We ran r²SCAN on AgAu5Sn6 (C2/m) and found that its ⟨V_Bader⟩(Ag) is 21.8 Å^3, its ⟨V_Bader⟩(Au) is 24.7 Å^3 and its ⟨V_Bader⟩(Sn) is 21.0 Å^3.
When Mg3Pt (P63cm) is calculated with r²SCAN, the ⟨V_Bader⟩(Mg) is 7.2 Å^3 and the ⟨V_Bader⟩(Pt) is 53.5 Å^3.
We ran r2SCAN+rVV10 on C18H12CoN2S2 (P21/c) and found that its ⟨V_Bader⟩(N) is 11.7 Å^3, its ⟨V_Bader⟩(H) is 6.5 Å^3, its ⟨V_Bader⟩(Co) is 10.4 Å^3, its ⟨V_Bader⟩(C) is 10.0 Å^3 and its ⟨V_Bader⟩(S) is 24.1 Å^3.
When Y2Cu5Zn5 (Pmmm) is calculated with r²SCAN, the ⟨V_Bader⟩(Y) is 16.0 Å^3, the ⟨V_Bader⟩(Cu) is 15.8 Å^3 and the ⟨V_Bader⟩(Zn) is 15.1 Å^3.
We ran r²SCAN on Mg3Rh2Au (P4/mmm) and found that its ⟨V_Bader⟩(Mg) is 5.3 Å^3, its ⟨V_Bader⟩(Rh) is 25.2 Å^3 and its ⟨V_Bader⟩(Au) is 26.9 Å^3.
When NaZn4As3 (R-3m) is calculated with r²SCAN, the ⟨V_Bader⟩(Na) is 9.7 Å^3, the ⟨V_Bader⟩(Zn) is 15.6 Å^3 and the ⟨V_Bader⟩(As) is 29.8 Å^3.
We ran r²SCAN on Ca3CuZn3 (C2/m) and found that its ⟨V_Bader⟩(Ca) is 16.1 Å^3, its ⟨V_Bader⟩(Cu) is 22.7 Å^3 and its ⟨V_Bader⟩(Zn) is 30.5 Å^3.
When ScZr2Rh5 (Pbam) is calculated with r²SCAN, the ⟨V_Bader⟩(Sc) is 9.6 Å^3, the ⟨V_Bader⟩(Zr) is 12.5 Å^3 and the ⟨V_Bader⟩(Rh) is 18.8 Å^3.